{"formula": "AlInP2", "sg": "P-4m2, #115", "case": "H at the P position", "xc": "r2SCAN with HSE06 band edges", "remark": "such peaks were too low in GaN", "vertical emission energy for radiative electron capture by the +2 state [eV]": 0.90}
{"formula": "ZnMgSe2", "sg": "P-4m2, #115", "case": "Cr at an interstitial site, an ordered alloy", "xc": "r2SCAN+rVV10 with HSE06 band edges", "remark": "a lower state may be missing; such peaks were too low in GaN", "vertical emission energy for radiative electron capture by the +2 state [eV]": 1.47}
{"formula": "α-Al2O3", "sg": "R-3c, #167", "case": "P at an interstitial site", "xc": "r2SCAN with HSE06 band edges", "remark": "a lower state may be missing; an unsure finite-size correction; such peaks were too low in GaN", "vertical emission energy for radiative electron capture by the +4 state [eV]": 3.73}
{"formula": "Ge4SeS3", "sg": "P-1, #2", "case": "Ti at the Ge position, an ordered alloy, on the 2i site with 3 S neighbours at a mean 2.44 Å", "xc": "r2SCAN+rVV10 with HSE06 band edges", "remark": "such peaks were too low in GaN; this method missed its lab check on levels", "vertical emission energy for radiative electron capture by the +1 state [eV]": 0.78}